First-principles data

1. ordered Ba₃Sn₀.₅Si₀.₅O₅ (I-42m, #121): rigid-ion Morse (force field) (remark: doubtful: the cell and its end members may not have kept one structure) mixing energy relative to Ba₃SiO₅ and Ba₃SnO₅ in the I4/mcm structure 18.08 meV/atom